4H-carborundum, Au atom occupying a Si lattice site, 4H polytype, charge 0, spin 3/2, on the hexagonal site of Si, about C3v symmetry, nucleus: C with 4 Si at 1.87 to 1.89 Å, 4.8 Å from the atom with the most spin, mean of 3 alike by r2SCAN on HSE06 geometries (remark: in a test radical the isotropic part was over 25% off the all-electron value) → isotropic ¹³C hyperfine coupling constant 4.55 MHz, ¹³C anisotropic hyperfine parameter b (A∥ = a + 2b) 1.07 MHz
Br-substituted, initially bare wurtzite ZnO(10-10) (3.0 O nm⁻² removed, 2 Br added per O removed), reaction O(surface) + Br2(g) → 2 Br(surface) + 1/2 O2(g), cell area 1.34 nm² by RPBE//r2SCAN+rVV10 (remark: not checked against measurements; a rebuilt layer, which a real surface needn't reach) → mean differential reaction energy over the range from zero to this coverage -0.67 eV
α-Al2O3(0001) after hydroxylation, with 5.1 OH/nm² in terminal and 5.1 OH/nm² in bridging positions, surface Al atom (bonded to 4 O, and to O of the adsorbate; 1.6 Å below the adsorbate-free surface's top heavy atom) beside intact adsorbed EtOH, surface coverage 0.73 nm⁻² by PBEsol ΔSCF on r2SCAN+rVV10 geometries (remark: its calibration, in a metal, may not carry over; a bond of the surface opens) → Al 2p3/2 BE (vs. E_vac of the adsorbate-free surface, one-point calibration to experiment) 80.22 eV
gaseous MnEt(CO)5, name: pentacarbonyl(ethyl)manganese by G0W0@ωB97X-D3(BJ)//ωB97X-D3(BJ) (remark: not checked against measurements) → ionisation energy of occupied level 13, counted from the highest, degenerate levels grouped 16.4 eV, ionisation energy of occupied level 14, counted from the highest, degenerate levels grouped 17.1 eV, ionisation energy of occupied level 15, counted from the highest, degenerate levels grouped 19.1 eV, ionisation energy of occupied level 16, counted from the highest, degenerate levels grouped 19.6 eV, ionisation energy of occupied level 17, counted from the highest, degenerate levels grouped 20.1 eV, ionisation energy of occupied level 18, counted from the highest, degenerate levels grouped 23.7 eV
C diffusion along the (20-21)[1-210] symmetric tilt grain boundary in hcp Ru by DFT (PBEsol) (remark: the same calculation in r2SCAN missed its lab check) → diffusion activation energy along [1-210], including any defect formation 0.97 eV, diffusion activation energy along [10-1-4], including any defect formation 2.76 eV, change in diffusion activation energy from bulk to boundary (direction of lowest activation energy) -0.61 eV, E_a,gb(min) − E_a,bulk + ΔE_seg -1.95 eV
bulk GaAs (F-43m) in which Hf substitutes for 6.25% of the Ga (N_Hf = 1.4×10²¹ cm⁻³), periodically repeated neutral dopants, lattice constants fixed at the undoped r2SCAN values, no SOC by TASK on r2SCAN geometries (remark: not checked against measurements) → mean energy of the second-lowest majority-spin Hf d level in the conduction band above the valence band edge 4.64 eV, E − E_V at the bottom of the second-lowest majority-spin Hf d conduction-band level 4.00 eV, top of the second-lowest majority-spin Hf d-derived conduction-band level, measured from the valence band maximum 5.14 eV, filling of the second-lowest majority-channel Hf d resonance in the conduction band 0.0 %, Hf site projection of the second-lowest spin-majority Hf d-derived conduction-band state 30 %
(0001) GaN capped with Al2O3, Ga atom (bonded to 3 N at 1.91 to 1.93 Å and 1 O at 1.99 Å; 3.9 Å from the defect's centre; 0.9 Å into the GaN from the interface at the Ga face (0001) of GaN) at an O vacancy with added H (charge +3; 2.7 Å into the amorphous Al2O3 from the interface at the Ga face (0001) of GaN) in a stack by PBEsol ΔSCF on HSE06 geometries (remark: atoms' shifts narrowly missed their lab check; one small model of the interface; the glass has partly ordered; includes a wider rearrangement of the stack; atoms move off their sites; the passivant doesn't stay bonded at the defect) → Ga 2p CLS vs. the mean BE in the defect-free GaN interior 1.17 eV, gallium 2p chemical shift excluding final-state screening, referred to the average photoemission line inside the GaN without the defect 0.96 eV, total Ga 2p BE shift minus its initial-state part (ref. mean line inside defect-free GaN) 0.21 eV
Re(0001) with its terrace covered by 3.8 O per nm², etch step *ReO2 + *O → ReO3(g) (the Re is an adatom, and takes O from the terrace), cell area 1.05 nm² by transition-state theory on RPBE//r2SCAN+rVV10 (remark: not checked against measurements; a higher saddle may lie on the way; the products lie above the transition state) → log10 k for crossing the barrier at 25 °C (k in s⁻¹) -4.0, log10 k for crossing the barrier at 250 °C (k in s⁻¹) 3.4, log10 k for crossing the barrier at 600 °C (k in s⁻¹) 7.3